First-principles data

isolated system of one neutral calcium atom and one neutral lead atom, lowest electronic state found, spin-unrestricted by scalar-relativistic r2SCAN (remark: spin-contaminated, so the true ground state's may differ) → excess of α over β electrons at an interatomic distance of 2.4 Å 2, excess of α over β electrons at an interatomic distance of 2.6 Å 2
NiSi (Pnma, No. 62), vacancy-mediated migration of Y, on Ni's site, paired with a vacancy of Ni, axes b < a < c by optB86b-vdW on r2SCAN geometries (remark: not checked against measurements; activation energies built on it missed their lab check) → migration energy along [010] 2.26 eV, upper-bound migration barrier for diffusion in the (001) plane 2.77 eV, upper-bound activation energy for migration in three dimensions 3.19 eV, highest saddle-point energy for solute jumps, relative to the most stable solute–vacancy pair 2.26 eV
asymmetrical tilt boundary (0 1 -1)/(1 5 -6) in face-centered cubic rhodium, tilt axis [111], misorientation 8.9° by r2SCAN (remark: not checked against measurements; a lower structure may exist) → γGB 1.15 J/m^2
gaseous AlH2(OtBu)⁻, doublet, anion of: (tert-butoxo)dihydridoaluminium by ωB97X-D3(BJ) (remark: the ion is at best metastable) → stockholder (Hirshfeld) charge on Al -0.06 e, charge from Hirshfeld population analysis on each terminal H bound to the central Al -0.24 e, Hirshfeld charge on the tert-butoxide ligand -0.46 e, Hirshfeld spin population ρ_spin(Al) 0.80, minimum Hirshfeld spin population on a terminal H atom bonded to the central Al 0.05, maximum spin population from Hirshfeld analysis on one lone hydrogen atom attached to the central aluminum atom 0.06
initially bare wurtzite ZnO(10-10), after adsorbing 1.5 HBr per nm², 1.34 nm² cell by r2SCAN+rVV10 → mean Bader charge per added bromine atom bonded to 2 Zn -0.57 e, ⟨d(Br–Zn)⟩ for added Br bonded to 2 Zn 2.514 Å
junction of two B20-phase CoSi(001) electrodes separated by a layer of F with an areal density of 7.8 atoms nm⁻², listed from the bottom up, close-packed rows parallel by PBEsol + Landauer transport (remark: the same calculation in r2SCAN missed its lab check on sharp joins of pure metals; an idealized interface; sensitive to the cell, as the crystal has few channels; its magnetic state is unsure) → spin-up channel area-specific resistance 114 fΩ m², spin-down RA product 100 fΩ m²
rutile SnO2 (P4_2/mnm, No. 136), Ti on the Sn site, charge +1, spin 1/2, about C2v symmetry, nucleus: O with 1 Ti at 1.97 Å and 2 Sn at 2.09 Å, 2.79 Å from the atom with the most spin, mean of 4 alike by r2SCAN on HSE06 geometries (remark: in a test radical the isotropic part was over 25% off the all-electron value) → isotropic ¹⁷O hyperfine constant A_iso -4.96 MHz, anisotropic ¹⁷O hyperfine coupling constant b (A∥ = a + 2b) -6.26 MHz
gas-phase reaction NbO(NEt2)3 → NbO(NEt2)2 + NEt2 by a collision-limit estimate on r2SCAN-D4//PBE0-D3(BJ) (remark: not checked against measurements) → upper-limit estimate of log10(k∞ / s⁻¹) at T = 200 °C -15.5, upper-limit estimate of log10(k∞ / s⁻¹) at T = 300 °C -9.2, upper-limit estimate of log10(k∞ / s⁻¹) at T = 400 °C -4.8
the gas-phase dissociative ionization e⁻ + MoH2F2 → MoH2F + F⁺ + 2 e⁻ by ωB97M-V//ωB97X-D3(BJ) (remark: not checked against measurements; a ground state's spin is unsure) → 0 K thermochemical threshold energy 22.79 eV
bilayer of WSSe (S-W-Se from the bottom) on MoSSe (Se-Mo-S from the bottom) in AbA CbC stacking, sites lettered from the bottom, anions in capitals, strained to a common lattice by r2SCAN+rVV10 (remark: not checked against measurements) → zone-center VBM energy with the top-side vacuum level set to zero -4.822 eV, layer 1 contribution to the VBM (layers counted from the bottom) 44 %, layer 2 contribution to the VBM (layers counted from the bottom) 56 %, E_CBM(K) − E_vac (top side) -3.826 eV, layer-resolved CBM weight (layer 1, numbered bottom to top) 100 %, layer-resolved CBM weight (layer 2, numbered bottom to top) 0.00 %
aqueous acid–base equilibrium [BF2(OH)(H2O)] ⇌ H⁺ + [BF2(OH)2]⁻ by PBE0-D3(BJ)/SMD//B3LYP-D4 with 12 explicit outer waters (remark: the same calculation in ωB97M-V/SMD missed its lab check; the method's mean absolute error on like measurements is 2.2 log units) → acidity constant pK_a at 25 °C 2.5
ligand redistribution SiCl4(g) + Si2H6(g) → SiHCl3(g) + SiH3SiH2Cl(g) by transition-state theory with Eckart tunneling on PW6B95-D3(BJ)//ωB97X-D3(BJ) (remark: not checked against measurements) → log10(k∞/cm³ molecule⁻¹ s⁻¹) at 100 °C -37.6, log10(k∞/cm³ molecule⁻¹ s⁻¹) at 200 °C -32.6, log10(k∞/cm³ molecule⁻¹ s⁻¹) at 300 °C -29.3, log10(k∞/cm³ molecule⁻¹ s⁻¹) at 400 °C -27.0
amorphous 10:1:1 indium-gallium-zinc oxide, O atom (bonded to 4 In; 2.66 Å from the defect) (the lower in coupling of 2 such) at an O vacancy holding one H (charge -1; as H on metal; the missing O was bonded to 4 In; nearest metals In at 1.7 Å, In at 1.9 Å, In at 2.2 Å, In at 3.1 Å and In at 3.7 Å) by r2SCAN (remark: such values missed their lab check; a learned potential made the glass; it may ionize in a larger cell; metals trap two of the electrons, and in HSE06 such forms are almost never as stable as charge +1; the sign means little, as η is near 1) → ¹⁷O quadrupolar coupling constant C_Q 1.87 MHz, quadrupolar asymmetry parameter ηQ 0.96
GaAs (F-43m, No. 216), ordered substitutional alloy with B occupying 1/8 of the Ga sites, neutral Ga7BAs8 cell of symmetry F-43m, in tension along [111], other stresses relaxed by r2SCAN → true tensile stress σ at ε = 1% 1.48 GPa, true tensile stress σ at ε = 2.5% 3.56 GPa, true tensile stress σ at ε = 5% 6.77 GPa, true tensile stress σ at ε = 7.5% 9.34 GPa, true tensile stress σ at ε = 8.8% 9.93 GPa, true tensile stress σ at ε = 10% 9.55 GPa
amorphous 4:2:3 indium-gallium-zinc oxide, Zn atom (bonded to 5 O; to 4 O without the defect; 3.63 Å from the defect) at interstitial H (charge -1; as a hydroxyl; nearest metals Ga at 2.2 Å, Zn at 2.2 Å, Ga at 2.5 Å, Zn at 2.6 Å and In at 3.1 Å) by HSE06 on r2SCAN geometries (remark: such values missed their lab check; a learned potential made the glass; metals trap two of the electrons, and in HSE06 such forms are almost never as stable as charge +1; includes a lasting rearrangement of the glass) → ⁶⁷Zn quadrupolar coupling constant C_Q 24.2 MHz
gaseous MoCp2Br2, name: dibromobis(cyclopentadienyl)molybdenum by ωB97M-V without VV10//ωB97X-D3(BJ) → dipole moment 7.74 D
the aqueous equilibrium [MoO3(OH)]⁻ + C6H5NO2 ⇌ [MoO3(C6H4NO2)(H2O)]⁻, ligand, in any protonation state: picolinate by ωB97M-V/C-PCM//B3LYP-D4 with no outer waters (remark: not checked against measurements, and ωB97M-V/SMD's mean absolute error on binding constants is 8.1 log units) → log K at 25 °C 3.8
surface reaction Mo(NH2)I3(ads) → MoI3(ads) + NH2(ads) on Mo/N-terminated β-Mo2N(001) by harmonic transition-state theory on optB88-vdW//rev-vdW-DF2 (remark: the same calculation in rev-vdW-DF2 missed its lab check on barriers; the program warned about an electronic state; further bonds break past the saddle) → base-10 logarithm of the per-site reverse rate constant in s⁻¹ at 300 °C and unit coverages 9.9
reaction AlH(Cp)* → AlH* + (Cp)* on Al/Sc-terminated Al3Sc(111) by r2SCAN+rVV10//rev-vdW-DF2 (remark: this method puts whole depositions too far uphill) → reaction energy at infinite separation of the adsorbed species -0.44 eV
the gas-phase dissociation TeCl(NMe2)⁺ → Te(NMe2) + Cl⁺ by ωB97M-V//ωB97X-D3(BJ) (remark: not checked against measurements) → energy change on dissociation at 0 K 7.85 eV
gas-phase reaction Zr(NEtMe)(OMe)3 → Zr(NEtMe)(OMe)2 + OMe by PBE0-D3(BJ) (remark: not checked against measurements) → bond dissociation enthalpy (BDE) at 298 K 446.0 kJ/mol, ΔrS(298 K, 1 bar) 174 J/(mol K)
the transition state of the gas-phase protolysis Al(CH3)3 + CH3OH → Al(CH3O)(CH3)2 + CH4, singlet path by ωB97X-D3(BJ) → imaginary-mode wavenumber (magnitude) 1239 cm-1, length of the additional Al-H bond between the two reactants 1.80 Å, Mayer bond order of the additional Al–H bond between the two reactants 0.13, total Hirshfeld charge of the reactant 1 fragment -0.03 e
diamond-cubic Ge (Fd-3m), Mn on Ge's site, net spin 3 μB at charge 0 and 4 μB at charge -1 by DD-r2SCAN (remark: may be a broken-symmetry spin state; depends on the cell's size; such barriers missed their lab check, and real ones can be far lower) → Marcus barrier height for electron trapping at the defect with charge 0 1.29 eV, hole capture barrier from Marcus theory (initial charge state -1) 0.21 eV
amorphous In-Ga-Zn oxide (In:Ga:Zn = 3:1:2), In atom (bonded to 5 O; 3.62 Å from the defect) at interstitial H (charge +1; as a hydroxyl; nearest metals In at 2.5 Å, Zn at 2.5 Å, Zn at 2.5 Å, Ga at 2.7 Å and Ga at 3.0 Å) by r2SCAN (remark: such values missed their lab check, which had only other elements; a learned potential made the glass) → ¹¹⁵In C_Q -110 MHz, quadrupolar asymmetry parameter ηQ 0.87